Computed values

Within RPBE//rev-vdW-DF2, the dissociation of adsorbed CF3C(O)O into adsorbed CF3CO and O on Ir(111) is found to have an activation barrier from the adsorbed reactant of 1.59 eV.

Within r²SCAN, a Ga atom (bonded to 5 O at 1.87 to 2.04 Å) in amorphous-phase Ga2O3 (defect-free, quenched sample 4) (remark: such values missed their lab check; a learned potential made the glass) is found to have a quadrupole coupling C_Q of ⁷¹Ga of 8.2 MHz and a field-gradient asymmetry η of 0.83.

the gas-phase dissociative ionization e⁻ + CH2FCHF2 → CHF2CHF + H⁺ + 2 e⁻ (parent molecule: 1,1,2-trifluoroethane) was studied in PBE0-D3(BJ)//ωB97X-D3(BJ), where its thermochemical threshold energy at 0 K equals 17.74 eV.

The reaction O-H* + Ru(EtCp)2 → O-Ru(EtCp)* + EtCpH (Ru(EtCp)2 = bis(ethylcyclopentadienyl)ruthenium) at a full inhibitor layer of benzotriazole (bound by benzotriazole + OH* → C6H4N3* + H2O; 2.1 per nm²), less one molecule per cell, on a-SiO2 slab with 4.1 surface OH per nm² (1.45 nm² cell) was studied in r2SCAN+rVV10 (remark: one patch of a glass that a learned potential made; the reference layer relaxed to a lower form; the slab has a lower form), where its reacting H-C distance at the transition state equals 1.36 Å, its reacting Ru-O distance at the transition state equals 3.82 Å, its reacting O-H distance at the transition state (shortest of 3) equals 1.01 Å, its reacting O-H distance at the transition state (longest of 3) equals 1.50 Å, its reacting Ru-C distance at the transition state (shortest of 5) equals 2.17 Å and its reacting Ru-C distance at the transition state (longest of 5) equals 2.21 Å.

Within rev-vdW-DF2, SiBrN(CH3)2* → N(CH3)2* + SiBr* on TiSi(210) (Si-term., b < c < a) is found to have a N-Si distance in the transition state (breaking bond) of 3.11 Å, a magnitude of the transition state's imaginary frequency (rigid slab) of 71 cm-1, a net Bader charge on the adsorbate in the transition state of -0.78 e and a zero-point correction to the forward barrier of -0.07 eV.

Within PBEsol ΔSCF on r2SCAN+rVV10 geometries, a Hf atom (in C7H12HfNO; bonded to O, N and 5 C, and to 2 O of the surface) of the adsorbed product of the step O-Hf(C5H5)(NMe2)2* + H2O → O-Hf(C5H5)(NMe2)(OH)* + HNMe2 (earlier: HfCp(NMe2)3 binds at O-H and loses NMe2 as HNMe2) on HfO2(-111) (monoclinic, hydroxylated, 2.3 terminal OH nm⁻² + 2.3 bridging OH nm⁻²) (coverage 0.76 per nm²) (remark: not checked against measurements; the product may have lower forms; less sure for a transition metal in a compound) is found to have a core-level Hf 4f7/2 binding-energy shift (relative to Hf bonded to 3 N and 5 C in gaseous HfCp(NMe2)3) of 0.74 eV.

one Cu adatom on free-standing monolayer 1H-MoS2 with one Mo replaced by Re was studied in RPBE on r2SCAN+rVV10 geometries (remark: the same calculation in r2SCAN+rVV10 missed its lab check), where its binding energy (at its deepest site, against the free atom, positive if bound) equals 0.84 eV, its energy relative to the free atom (at the transition state for passing through) equals 2.82 eV, its energy relative to an adatom on the pristine sheet (at its deepest site) equals -0.07 eV and its energy relative to an adatom on the pristine sheet (at the transition state for passing through) equals 3.59 eV.

Within r²SCAN, H interstitial in amorphous InGaZnO4 (cooling rate 3 K/ps) (168-atom sample no. 7, Fermi level at the conduction band minimum, against ½H2) (remark: a learned potential made the glass; not checked against measurements) is found to have a formation energy at the most stable site (charge +1) of -0.91 eV, a formation energy at the most stable site (charge -1, counting only the hydride at -1) of 0.92 eV and a formation energy at the most stable site (charge -1, as a hydroxyl beside two trapped electrons) of 0.30 eV.

gaseous WO2H⁺ (singlet, cation of: hydridodioxotungsten) was studied in ωB97X-D3(BJ), where its zero-point energy equals 0.381 eV.

The reaction HF(g) → HF(surface, split or whole) on (0001)-oriented β-phase Si3N4 with surface densities of 6.0 F/nm² and 6.0 NH/nm², onto which 1.3 HF/nm² have then adsorbed (1.50 nm² cell) was studied in (RPA+rSE)@PBEsol//r2SCAN+rVV10 (remark: not checked against measurements; a rebuilt layer, which a real surface needn't reach), where its mean reaction energy (from zero up to this coverage) equals -0.92 eV.

Within RPBE//r2SCAN+rVV10, the reaction Hf* + 4 F* + 4 Hacac(g) → Hf(acac)4(g) + 4 HF(g) at the added Hf atom (originally bonded to 6 F) on HfF4(100) surface with one added formula unit of HfF4 (1.52 nm² cell) (remark: r2SCAN+rVV10 missed its lab check on which materials etch) is found to have an overall reaction energy per atom removed of 1.77 eV.

Ca-doped SrTiO3 perovskite (4 Ca replacing Sr per 8 f.u.) (one quasi-random cell, (111) film at 0% biaxial strain, space group P1, pseudocubic axes a ≤ b ≤ c) was studied in PBEsol on r2SCAN+rVV10 geometries (remark: not checked against measurements), where its mean Born effective charge of Sr along a equals 2.48 e, its mean Born effective charge of Sr along b equals 2.54 e, its mean Born effective charge of Sr along c equals 2.65 e, its mean Born effective charge of Ca along a equals 2.58 e, its mean Born effective charge of Ca along b equals 2.53 e and its mean Born effective charge of Ca along c equals 2.47 e.